Calculations on the TmCuSn (21-30) surface (space group P6<sub>3</sub>/mmc) (outermost layer half a plane of Tm, subsurface CuSn) with r²SCAN yield a direction-averaged surface stress (tensile positive) of 0.8 N/m.

With HSE06, we obtain for Sr vacancy in Sr2ScGaO5 (space group Ima2) a (0/2−) level relative to the valence band maximum of 0.68 eV and a (0/2−) level's depth below the conduction band minimum of 3.83 eV.

Calculations on the YMg<sub>5</sub>Rh<sub>6</sub> (001) surface (space group Cmmm) (outermost layer 3 Rh, subsurface YMg<sub>2</sub>) with r²SCAN yield an E<sub>vac</sub> − E<sub>F</sub> of 4.3 eV.

Calculations on Br incorporated on the Te sublattice in orthorhombic RuTe<sub>2</sub> with r2SCAN with HSE06 band edges yield a no. of unpaired electrons for defect charge +1 of 0.00, a no. of unpaired electrons for defect charge 0 of 1 and a no. of unpaired electrons for defect charge -1 of 0.00.